Simulation summary

Ti2MnRh5B2 in P4/mbm | r²SCAN | formation energy per atom: -0.7 eV/atom